Simulation summary

aqueous-phase rupture of the Sn–N linkage in Sn(OH)3-NHSn(OH)3, a molecular model of surface-oxidised tin nitride, by H2O2 whose O–O bond stays unbroken, 3 further explicit waters, etchant at 1 mol/L, a path on which the metal first binds the new group by ωB97M-V/C-PCM//B3LYP-D4 (remark: this method missed its lab check; includes the metal's uptake of water; the metal may hold too few waters; forms with a further bridge, which can be much lower, were left out) -> free energy of TS1 (Sn–O formation with H transfer) relative to the isolated reactants at 25 °C -81.1 kJ mol⁻¹, ΔG(INT) relative to isolated reactants (bond unbroken, new metal-bound group other than H₂O, T = 25 °C) -100.9 kJ mol⁻¹, ΔG(TS2, Sn–N cleavage + H transfer) vs. separated reactants at 25 °C -39.3 kJ mol⁻¹, G_rel of the product complex (25 °C, reference: infinitely separated reactants) -115.4 kJ mol⁻¹
aqueous-phase reaction SiF3-Si(SiH3)2GeH3 + F⁻ (Si–Si cleavage, SiGe cluster model), 3 further explicit waters, etchant at 1 mol/L, associative path by ωB97M-V/SMD//B3LYP-D4 (remark: this method missed its lab check; no saddle was found, so a constrained structure stands in for it) -> ΔG‡(TS1) vs. separated reactants (Si–F formation, 25 °C) 27.0 kJ mol⁻¹